Computed values

NaLiCu2Se2 (P4mm), Br dopant on a Se site (9-fold site), doped with 12.5% bromine; PBEsol; avg. dopant–NN distance (9 neighbors) 3.154 Å; volume change per atom 15.16 %